Calculated properties

Calculations on MgBeF₄ [I4₁/amd, #141] with r2SCAN yield a density of 3.14 g/cm³, an energy above competing phases of 38 meV/atom and a cohesive energy of 5.14 eV/atom.
With r2SCAN+rVV10, we obtain for Rb2PdI6 [Fm-3m] a density of 5.00 g/cm³, an energy above competing phases of -10 meV/atom, a cohesive energy of 2.53 eV/atom and a states at Fermi level of 0.16 per eV per atom.
Calculations on HfMoBe₄ [F-43m, #216] with r2SCAN yield a density of 7.44 g/cm³ and a cohesive energy of 4.73 eV/atom.
Calculations on CaFe₂O₅ [C2/c, #15] with r2SCAN yield a density of 4.20 g/cm³, an energy above competing phases of 54 meV/atom and a cohesive energy of 5.10 eV/atom.
Calculations on Mn₅FeIr₃Pt [I4₁md, #109] with r2SCAN yield a density of 13.39 g/cm³, an energy above competing phases of 66 meV/atom, a cohesive energy of 5.18 eV/atom and a states at Fermi level of 0.50 per eV per atom.
With r2SCAN, we obtain for Rh2TiGa [Fm-3m] a density of 9.56 g/cm³, a cohesive energy of 5.52 eV/atom and a states at Fermi level of 0.73 per eV per atom.
Calculations on FeBe₃ [P6₃/mmc, #194] with r2SCAN yield a density of 4.02 g/cm³, a cohesive energy of 4.11 eV/atom and a states at Fermi level of 0.204 per eV per atom.
Calculations on disulfur difluoride [C2, #5] with r2SCAN+D4 yield a density of 1.89 g/cm³ and an energy above competing phases of 174 meV/atom.